| Crystal | Symmetry | Theory | Result | lab value |
|---|---|---|---|---|
| Ti2WOs3Si3 | Cm | GGA-PBE | net magnetization 0.00 μ_B/atom | - |
| BeSc₂(SO₄)₄ | P-4 | r²SCAN | E_f -2.16 eV per atom | - |
| BaC2O5 | P2/c | HSE06 | computed band-gap energy 6.57 eV | - |
| LaCoC₂H | Amm2 | r²SCAN | volume per atom 11.1 A^3/atom | - |
| Ra2CrF6 | I4/mmm | r2SCAN+U | computed band-gap energy 0.36 eV | - |
| lithium periodate | Cmmm | r²SCAN | E_f -0.66 eV per atom | - |
| intermetallic BaHgSn | P6₃/mmc | r2SCAN+rVV10 | computed band-gap energy 0.00 eV | - |
| intermetallic K₂Au₃Tl | Pmma | GGA-PBE | volume per atom 29.7 A^3/atom | - |
| LiB₃CO₃ | C2 | r²SCAN | r2SCAN-calculated ε_inf 3.74 | - |
| RbCaU2S4 | R-3m | GGA-PBE | net magnetization 0.74 μ_B/atom | - |
| intermetallic RhIrIn₂ | Fm-3m | r²SCAN | computed band-gap energy 0.00 eV | - |
| CsBa₂InPa₂O₉ | P4/mmm | r²SCAN | mass density 7.52 g/cm^3; energy relative to competing phases 12 meV per atom; cohesive energy 6.22 eV per atom | - |
| strontium lutetium copper telluride SrLuCuTe₃ | Cmcm | r²SCAN | mass density 6.72 g/cm^3; energy relative to competing phases -10 meV per atom; cohesive energy 4.16 eV per atom | - |
| U3BC3 | P4/nmm | GGA-PBE | volume per atom 13.6 A^3/atom | - |
| rubidium lead bromide | Pnma | HSE06 | computed band-gap energy 3.61 eV | - |
| skutterudite rhodium triphosphide | - | r²SCAN | mass density 5.03 g/cm^3; energy relative to competing phases -112 meV per atom; cohesive energy 4.57 eV per atom; density of states at the Fermi level 0.05 per eV per atom | density 5.05 g/cm³ (skutterudite, 298 K, X-ray density) |